Calculated properties

At the r2SCAN level, CeSmN2 (#166) shows a net magnetic moment excluding Sm 4f moments of 0.00 μB per formula unit.
At the r2SCAN level, CeSm3N4 (#65) shows a net magnetic moment excluding Sm 4f moments of 0.00 μB per formula unit.